Computed values

## monoclinic ZrO2 in P21/c, La on Zr's site next to a vacancy of O, charge +2, spin 1/2, on the O site with 3 Zr at a mean 2.09 Å, about C1 symmetry, nucleus: Zr with 7 O at 2.07 to 2.22 Å, 4.37 Å from the atom with the most spin
r2SCAN on HSE06 geometries results
quadrupole coupling eQVzz/h of ⁹¹Zr: -40.0 MHz
net spin on the atom (in its Voronoi cell): 0.000 electrons

## ordered Hf₀.₅Zr₀.₅O₂ in Pc, V_O–W_Hf center, polar orthorhombic phase, Hf and Zr in alternate (001) planes, charge -1, spin 1/2, on the O site with 1 Hf and 2 Zr at a mean 2.11 Å, about C1 symmetry, nucleus: Zr with 6 O at 2.02 to 2.27 Å, 3.1 Å from the atom with the most spin
HSE06 hybrid DFT results
remark: not checked against measurements; this charge is never the stable one; the ground state is unsure; the sign means little, as η is near 1
quadrupole coupling eQVzz/h of ⁹¹Zr: -23.7 MHz
field-gradient asymmetry η: 0.91